Calculated properties

Task: estimate the PBEsol on r2SCAN+rVV10 geometries result for a free-standing (001) film of 6 cation layers cut from polar orthorhombic (Pca21) Hf0.5Zr0.5O2 (polar axis c, Hf and Zr in alternate planes, with 1 × (O replaced by N on the positive face and O replaced by F on the negative face) per 26 Å² cell) (remark: not checked against measurements; rough, as the bare film leaves this phase).
Answer: energy change from the bare film (per pair of charges put on the faces, taking up HF and NH3 and giving off H2O, negative if favorable) 1.854 eV

Task: estimate the r2SCAN on r2SCAN+rVV10 geometries result for a free-standing (011) slab of polar orthorhombic (Pca21) HfO2 with 8 cation layers (polarization along c, H2O adsorbed on both sides, 1 per side per 37 Å² surface cell) (remark: the same calculation in r2SCAN+rVV10 missed its lab check; includes the effect of the field from its faces' net charge; rough, as the bare film leaves this phase).
Answer: ΔE per adsorbed H2O with respect to the clean film (negative when adsorption is favored) -1.102 eV

Q: What does r2SCAN on r2SCAN+rVV10 geometries give for a free-standing (011) slab of polar orthorhombic (Pca21) ZrO2 with 8 cation layers (c as polar axis, F⁻ bound to the positive polar surface and F on O sites of the negative one, areal density 2 per 38 Å² each) (remark: not checked against measurements; includes the effect of the field from its faces' net charge; it may have no barrier to the lower form; rough, as the bare film leaves this phase; only metastable)?
A: The surface charge-pair formation energy E_f with respect to the clean film (per pair, HF in, H2O out, favorable if negative) is -1.704 eV.